Zr6ScGa2N3 (C2/m); HSE; calculated energy gap 0.0 eV
ordered Mg0.5Cd0.5S (R3m, no. 160); HSE12; calculated energy gap 3.3 eV
TiPdIn (Cmcm); HISS; calculated energy gap 0.0 eV
TaB2 (R-3m); LDA; calculated energy gap 0.0 eV [experimental value: TaB2 (P6/mmm): band gap = 0 eV (metallic, no gap)]
In2CdSr3 (P4/mmm, no. 123); r²SCAN+D4; calculated energy gap 0.0 eV
ordered Na0.5Li0.5CsS (C2/m, no. 12); PBEsol+D3(BJ); calculated energy gap 1.9 eV
Rb2Ag2ThS4 (C2/m); HSEsol; calculated energy gap 2.3 eV
PdLi5 (P-62m, no. 189), on the lattice of Mg5Pd; HSE; calculated energy gap 0.0 eV